We ran PBEsol ΔSCF on r²SCAN+rVV10 geometries on a C atom (in C6H18HfN3; bonded to 3 H and N; one of 2 alike) of the adsorbed product of the step O-Hf(NEtMe)3* + NH3 → O-Hf(NH2)(NEtMe)2* + HNEtMe (earlier: Hf(NEtMe)4 binds at O-H and loses NEtMe as HNEtMe) on OH-terminated α-cristobalite SiO₂(101) bearing 4.9 single Si–OH groups per square nanometer (adsorbed at an areal density of 0.61/nm²) (remark: not checked against measurements; the product may have lower forms) and found that its core-level C 1s binding-energy shift (relative to C bonded to 3 H and N in gaseous Hf(NEtMe)4, a mean over 4 such atoms) is -0.03 eV.